DFT results

Formula; Symmetry; Case; Theory; Remark; Result; measured
Ba2Au4SiGeS4Se4; P2; -; r²SCAN; -; heat of formation -0.89 eV atom⁻¹; -
Ta-Mo compound TaMo6; R-3m; (0001) surface, d_slab = 6.4 Å; GGA-PBEsol; -; density of electronic states g(E) within roughly 0.2 eV on either side of the Fermi level 0.964 states/eV per atom; -
Ir-Co-Al compound IrCo4Al5; P4/mmm; (110) surface, d_slab = 4.1 Å; GGA-PBEsol; -; γ_surf 2.50 J/m²; -
Sn2PtS6 (tin platinum sulfide); C2/m; free-standing 2D crystal, 1L nanosheet; r2SCAN+D3(BJ); -; cleavage energy Ecl 0.32 J/m²; -
HfZr2TiN4 (hafnium zirconium titanium nitride); P3m1; -; r²SCAN; -; heat of formation -1.83 eV atom⁻¹; -
Rb2YScS4 (rubidium yttrium scandium sulfide); P-3m1; (11-20) surface, d_slab = 3.9 Å; BEEF-vdW; -; calculated smallest valence-to-conduction band gap at the same k-point 2.864 eV; -
NbWRu2O8; Pmmm; neutral Ru vacancy (site 2 of 2), 36-atom cell, from the pure elements; DFT-LDA; doubtful: it includes the strain energy of another functional's geometry; defect formation energy 1.56 eV; -
ScZrZn2; Fm-3m; (110) surface, 11.6 Å film; r2SCAN+SOC; -; γ_surf 1.56 J/m²; -
MoSSe; R3m; free-standing 2D crystal, 1L nanosheet; r2SCAN+D3(BJ); doubtful; hole effective mass (harmonic mean over directions) 3.902 m_0; -
Fe2TiO5 (iron titanium oxide); C2/c; Zr_Ti center, substituted fraction x = 1/4; r2SCAN+rVV10; -; "total spin magnetic moment of the cell 0.000 Bohr magnetons; largest local magnetic moment (spin contribution) 3.841 Bohr magnetons"; -
Ba2Cu2CoO2S2; I4/mmm; -; r²SCAN; doubtful; volume per atom 17.2 Å³ per atom; -
Pb3Sn2SeTe4; I4/mmm; (110) surface, 9.5 Å film; HISS; -; calculated energy gap 0.88 eV; -
La-Sc-Ni compound LaSc2Ni; P4/mmm; Mn_Ni center, substituted fraction x = 1/8; r²SCAN; -; density of electronic states g(E) within roughly 0.4 eV on either side of the Fermi level 1.067 states/eV per atom; -
LiIrPb2O6 (lithium iridium lead oxide); R3; Ga_Pb center (site 2 of 2), substituted fraction x = 1/8; AM05; doubtful: it includes the strain energy of another functional's geometry; substitutional energy -0.58 eV; -
full-Heusler Co2MnGa; -; Pt_Co center, substituted fraction x = 1/16; TM; doubtful: it includes the strain energy of another functional's geometry; substitutional energy -0.46 eV; -
In4AlP3Sb2; I-4m2; (100) surface, d_slab = 4.3 Å; BEEF-vdW; -; valence band maximum below the vacuum level 4.93 eV; -
1T-PtSe2; P-3m1; free-standing 2D crystal, 2-layer slab; DFT-LDA; -; valence band maximum below the vacuum level 4.96 eV; -
Pd-Sn compound Pd5Sn; R32; (10-10) surface, d_slab = 5.5 Å; HSE; -; density of electronic states g(E) within roughly 0.2 eV on either side of the Fermi level 0.475 states/eV per atom; -
Sr2PtH6; Cmce; (110) surface, 7.7 Å film; rev-vdW-DF2; doubtful: it includes the strain energy of another functional's geometry; γ_surf 0.75 J/m²; -
HfNbS2Te2; P2/m; sheet, 1 layer; PBEsol+DMFT; -; "largest local d moment surviving at long times in the paramagnet 0.309 Bohr magnetons; maximum equal-time d-shell moment 1.742 Bohr magnetons; quasiparticle mass enhancement 1.137"; -
HfPtSe3Te; C2/m; -; MS-B86bl; doubtful: it includes the strain energy of another functional's geometry; heat of formation -0.71 eV atom⁻¹; -
Ti-Cu-Ni compound TiCu3Ni2; R3m; -; GGA-PBEsol; -; heat of formation -0.10 eV atom⁻¹; -
ZnO; I4cm; -; GGA-PBEsol; -; calculated energy gap 0.92 eV; ZnO (phase not stated): band gap = 3.37 eV (bulk literature value)
WMo2S6; Cm; sheet, 1 layer; r2SCAN+D3(BJ); -; electron affinity 4.36 eV; -